Task: estimate the HSE06 ΔSCF on r2SCAN+rVV10 geometries result for a C atom (in C3H9Si; bonded to 3 H and Si; one of 3 alike) of reacted SiMe3(OMe) (split into C3H9Si (on O) and CH3O (on Hf)) on hydroxylated (-111) face of monoclinic-phase HfO2 bearing 2.3 terminal and 2.3 bridging OH groups per square nanometer (adsorbate coverage of 0.76 per nm²) (remark: its lab check passed, but had no case like this; other products may be lower).
Answer: C 1s core-level binding energy (CLBE, from the surface's pre-adsorption vacuum level, aligned to one measured peak) 289.35 eV

Q: What does rev-vdW-DF2 give for the band of the symmetric C-H stretch of CH3 bonded to Si (one mode per cell) at the reacting site after the step SiH3CH3(g) → SiH2CH3* + H* (at the two atoms of one dimer (bare Ge and bare Ge)) on otherwise H-covered Si(001)-2×1 (2.4 nm² cell) (remark: the product may have lower forms)?
A: The d_avg of the bonds involved in the stretching mode is 1.102 angstrom.

Task: estimate the HSE06 on r2SCAN geometries result for an O atom (bonded to 1 In and 2 Ga; 2.91 Å from the defect) at interstitial H (charge -1; as H on metal; nearest metals In at 1.8 Å, In at 2.0 Å, Ga at 3.0 Å, Ga at 3.0 Å and In at 3.1 Å) in amorphous InGaZnO4 (remark: such values missed their lab check; a learned potential made the glass; usually not the lowest form at this charge; includes a lasting rearrangement of the glass).
Answer: ¹⁷O QCC (C_Q) 4.67 MHz

Q: What does transition-state theory on rev-vdW-DF2//r2SCAN+rVV10 give for the reaction MoO2Cl2 → MoO2Cl* + Cl* at a full inhibitor layer of phenol (bound by phenol → C6H5O* + ½ H2; 2.6 per nm²) on clean Mo(110) surface (supercell area 1.54 nm², p_gas = 10 Pa) (remark: not checked against measurements; from a constrained structure, not a true saddle; the product can fall back, so it assumes a further step that takes 1 s; with estimated vibrations)?
A: The log10(net TOF / s⁻¹) at 250 °C, without competing reactions is -13.6, the log10(net TOF / s⁻¹) at 400 °C, without competing reactions is -13.8 and the log10(net TOF / s⁻¹) at 550 °C, without competing reactions is -13.8.

Task: estimate the rev-vdW-DF2 result for cyclo[CH2CH2CH2CH2CH2CH2CH2CH2] adsorbed on Ir(211).
Answer: shortest H–Ir bond length between adsorbate and surface 1.90 angstrom, longest C–H bond in the adsorbed species 1.16 angstrom and maximum C-C bond length within the adsorbate 1.54 angstrom

Task: estimate the r²SCAN result for a vanadium dopant on an Al site in 2H-AlN (charge state +2) (remark: such values missed their lab check, which had only other elements).
Answer: ΔEB(Al 2p) relative to the perfect crystal (initial state, mean of 6 atoms 3.1 Å from the defect centre) 1.18 eV and ΔEB(Al 2p) relative to the perfect crystal (initial state, mean of 4 atoms 3.2 Å from the defect centre) 1.16 eV

Q: What does PBE0-D3(BJ)//ωB97X-D3(BJ) give for the gas-phase dissociative ionization e⁻ + CrO2HEt → CrO2Et⁺ + H + 2 e⁻ (remark: not checked against measurements)?
A: The thermodynamic threshold (T = 0 K) is 11.17 eV.

Q: What does PBEsol on HSE06 geometries give for an indium–phosphorus divacancy (V_In–V_P) in zincblende InP (space group F-43m) (charge +1, spin 1/2, about Cs symmetry, nucleus: P with 3 In at 2.55 to 2.56 Å, with the most spin) (remark: the isotropic part lacks core polarization; in a test radical the isotropic part was over 25% off the all-electron value)?
A: The isotropic ³¹P hyperfine coupling constant is 230 MHz and the ³¹P anisotropic hyperfine coupling constant b (A∥ = a + 2b) is 175 MHz.

Q: What does HSE give for a Hf dopant on a Si site (Hf_Si) in beta-Si3N4 (total magnetic moment 1 μB for q = -1 and 0 μB for q = -2) (remark: such values missed their lab check)?
A: The emission FWHM at 0 K for hole capture in charge state -2 is 0.75 eV.

Q: What does r2SCAN with HSE06 band edges give for a Mo dopant on a Mg site (Mo_Mg) in sellaite (MgF2) (best-case growth conditions for incorporation, μ_Mo = 0 eV and μ_Mg = -4.57 eV with the elemental standard states as zero) (remark: not checked against measurements)?
A: The E_form at the VBM (q = +1) is -4.56 eV, the E_form at the VBM (q = 0) is 2.58 eV, the E_form at the VBM (q = -1) is 12.02 eV, the E_form at the VBM (q = -2) is 21.20 eV and the energy of defect formation with the Fermi level at the gap centre is 0.17 eV.

Task: estimate the r²SCAN result for a Zn atom (bonded to 4 O; 3.75 Å from the defect) at an O vacancy (charge +2; the missing O was bonded to 2 Ga and 1 Zn; nearest metals Zn at 2.1 Å, Ga at 2.3 Å, Ga at 2.8 Å, Zn at 3.1 Å and In at 3.1 Å) in amorphous InGaZnO_x (In/Ga/Zn molar ratio 2/1/2) (remark: not checked against measurements; a learned potential made the glass; without the cell's charged background, about 0.2 eV higher per unit of positive charge; with the core hole its sign may differ).
Answer: initial-state Zn 1s binding energy relative to the average for zinc in the defect-free film 0.19 eV and initial-state Zn 1s core-level shift (CLS) from the same atom's binding energy in the pristine structure -0.03 eV

Task: estimate the DLPNO-CCSD(T)/CBS//B3LYP-D4 plus ωB97M-V/SMD solvation result for the aqueous oxidation of the Si-Si bond of SiH3-SiH3 (a cluster model of silicon) by H2O2 with F⁻ (nonconcerted oxidation, 3 additional explicit H₂O, 1 M preformed etchant complex) (remark: this method missed its lab check).
Answer: overall free-energy barrier ΔG‡ (25 °C, largest climb from the reactants or any earlier minimum) 98.8 kJ mol⁻¹ and log10 of the reaction rate per bond in 1/s from the Eyring equation at 25 °C with the preassociated etchant complex at 1 M -4.5